trigonal Ge₂As₂Te₅ (P-3m1, no. 164), Ir-for-Ge substitution, 1 out of 8 by DFT (LDA) (remark: doubtful: it includes the strain energy of another functional's geometry) => ΔE_sub 1.16 eV
rhombohedral Hf₄MgSe₈ (R-3m, no. 166), W-for-Hf substitution (site 1 of 2), 1 out of 8 by DFT-r2SCAN => ΔE_sub 3.83 eV
monoclinic Au₂Pd₃Cr (P2/m, no. 10), Pt-for-Pd substitution (next to 6 Au, 2 Cr and 4 Pd), 1 out of 12 by DFT-r2SCAN => ΔE_sub 0.10 eV
orthorhombic Al₃Ti₂Hf₂ (Cmmm, no. 65), Na-for-Hf substitution, 1 out of 8 by DFT-HSE06 => ΔE_sub 3.27 eV
cubic Ga₂V₃C (P4₁32, no. 213), Al-for-Ga substitution, 1 out of 8 by N12 (remark: doubtful: it includes the strain energy of another functional's geometry) => ΔE_sub 0.11 eV
Ir2PtNiAl4 (P4mm), Ru substituting for Ir (8-fold site), 1 in 8 by BLYP (remark: doubtful: it includes the strain energy of another functional's geometry) => ΔE_sub 0.26 eV
hexagonal Rh₃W (P6₃/mmc, no. 194), Cr-for-W substitution, 1 out of 6 by r2SCAN+rVV10 => ΔE_sub 0.58 eV
L12 Ni₃Ge, Zn-for-Ge substitution, 1 out of 8 by r2SCAN+SOC => ΔE_sub 0.63 eV
BaTa4O6 (P4/mmm), Sr substituting for Ba, 1 in 4 by GAM (remark: doubtful: it includes the strain energy of another functional's geometry) => ΔE_sub 0.21 eV
tetragonal Ta₂Se (P4/nmm, no. 129), Ru-for-Ta substitution (13-fold site), 1 out of 16 by rVV10 => ΔE_sub 0.31 eV
HfTi4Al2C3 (R3m), Zr substituting for Hf, 1 in 4 by DFT-PBEsol => ΔE_sub 0.12 eV
C54 titanium disilicide, Bi-for-Ti substitution, 1 out of 12 by DFT-HSE06 => ΔE_sub 6.42 eV
trigonal Zn₂Au₂Ba₃P₄ (P-3m1, no. 164), Al-for-Zn substitution, 1 out of 8 by PET-OMat-S (machine-learned potential) => ΔE_sub -0.20 eV
Nb3Te4 (P63/m), Mo substituting for Nb, 1 in 12 by BLYP (remark: doubtful: it includes the strain energy of another functional's geometry) => ΔE_sub 0.74 eV
tetragonal MoCs₂OBr₅ (I4mm, no. 107), S-for-O substitution, 1 out of 4 by r2SCAN+rVV10 => ΔE_sub 2.16 eV
Hf4MoPd (P4/mmm), Y substituting for Hf (next to 9 Hf, 1 Mo and 4 Pd), 1 in 16 by r2SCAN+SOC (remark: doubtful: it includes the strain energy of another functional's geometry) => ΔE_sub 0.33 eV
tetragonal MoV₂Si (P4₂/mmc, no. 131), Cr-for-vanadium substitution, 1 out of 16 by DFT (LDA) (remark: doubtful: it includes the strain energy of another functional's geometry) => ΔE_sub 0.25 eV
hexagonal V₂CS (P6₃/mmc, no. 194), Zr-for-vanadium substitution, 1 out of 16 by DFT-HSE06 => ΔE_sub -0.61 eV
rhombohedral antimony (R-3m, no. 166), Pd on a lattice site, 1 out of 32 by PET-OMat-S (machine-learned potential) => ΔE_sub 0.06 eV
trigonal ordered Cd₀.₅Zn₀.₅Te (P3m1, no. 156), Ag-for-Zn substitution, 1 out of 9 by SevenNet-l3i5 (machine-learned potential) => ΔE_sub 0.75 eV
orthorhombic pentaniobium trisilicide (Fmmm, no. 69), Ta-for-Nb substitution (11-fold site), 1 out of 20 by DFT-PBEsol => ΔE_sub 0.12 eV
infinite-layer CuSrO₂ (P4/mmm, no. 123), Y-for-Sr substitution, 1 out of 8 by DFT-HSE06 => ΔE_sub -2.99 eV
L12 Rh₃Ta, W-for-Rh substitution, 1 out of 24 by DFT-HSE06 => ΔE_sub 1.51 eV
YAgIn5 (P4/mmm), Cu substituting for Ag, 1 in 4 by PET-OMat-S (machine-learned potential) => ΔE_sub 0.11 eV